DFT results

Cd2Sb2Se3S2 (R3m) by r2SCAN+rVV10 -> ρ 5.43 g/cm³, E_coh 2.88 eV per atom
RhAuSn4 (P4/mmm) by r2SCAN meta-GGA -> ρ 9.27 g/cm³, energy above the convex hull of competing phases 24 meV per atom, density of states at the Fermi energy 0.34 per eV per atom
Hf2ON2H2 (R-3m) by r2SCAN+D4 -> ρ 9.35 g/cm³, energy above the convex hull of competing phases 392 meV per atom, density of states at the Fermi energy 0.13 per eV per atom
BeB12H12 (R-3) by r2SCAN meta-GGA -> ρ 1.13 g/cm³, energy above the convex hull of competing phases -97 meV per atom, E_coh 4.45 eV per atom